First-principles data

Li5Ca4MgSiPN8 in Pm by PBE0 → energy of formation -0.93 eV/atom
BeSi12N16 in P1 by r2SCAN → energy of formation -1.12 eV/atom
InReO5 in I-4 by r2SCAN → energy of formation -1.67 eV/atom
Rb2AgFeF6 in Fm-3m by r2SCAN+U → energy of formation -2.58 eV/atom
Wadsley–Roth Nb12WO33 by r2SCAN → energy of formation -2.84 eV/atom
Be7H12F2 in P3_2 by r2SCAN → energy of formation -0.54 eV/atom
Ta4PtZn2 in P6/mmm by r2SCAN → energy of formation -0.28 eV/atom
Ti10Hg7N6 in R3m by PBEsol → energy of formation -1.14 eV/atom
Ca2Y2HfSi3O13 in P-1 by r2SCAN+rVV10 → energy of formation -3.54 eV/atom
Mg11ZnSe12 in P3m1 by r2SCAN+rVV10 → energy of formation -1.38 eV/atom
K8Na7RuC16 in Pm by r2SCAN0 → energy of formation 0.19 eV/atom
Mg5Ag9 in P4/mmm by r2SCAN → energy of formation -0.15 eV/atom
Mg2GeSe4 in I-4 by r2SCAN+rVV10 → energy of formation -0.92 eV/atom
Rb2Ga2O(BO3)2 in P2_1/c by r2SCAN → energy of formation -2.33 eV/atom
Ba2Sc7Hf2In3C3O2 in P4mm by r2SCAN → energy of formation -1.20 eV/atom
Ba3Lu2H2O5 in P4/nmm by HSEsol → energy of formation -2.63 eV/atom
LaYbNiN in Cmcm by r2SCAN → energy of formation -0.90 eV/atom
MnV2F12 in P2_1 by r2SCAN+U+rVV10 → energy of formation -2.84 eV/atom
Na5TaWSe8 in P-4 by r2SCAN+rVV10 → energy of formation -0.96 eV/atom
LiZn2AlO4 in Pmn2_1 by HSE06 → energy of formation -2.19 eV/atom
SrYScHf2N5 in R3m by r2SCAN → energy of formation -1.88 eV/atom
KMoO3 in Cmmm by r2SCAN → energy of formation -2.09 eV/atom
Al3BN4 in I-42m by r2SCAN → energy of formation -1.35 eV/atom
BaZrN2 in P4/nmm by r2SCAN → energy of formation -1.54 eV/atom
Ta4CrSi3 in I4/mcm by r2SCAN → energy of formation -0.56 eV/atom
DyAsTe in P4/nmm by r2SCAN → energy of formation -1.32 eV/atom
Li3InN2 in Ibam by r2SCAN → energy of formation -0.32 eV/atom
CuSc5Hf2Ta8O32 in C2 by HSE06 → energy of formation -3.18 eV/atom
KBaMg3As3 in P4/nmm by r2SCAN+rVV10 → energy of formation -1.01 eV/atom
Nd2Ni12As7 in P-6 by r2SCAN → energy of formation -0.55 eV/atom
NaBa3CaB3N6 in R-3m by HSE06 → energy of formation -1.02 eV/atom
Na2SrV4O12 in P4/nbm by HSE06 → energy of formation -2.54 eV/atom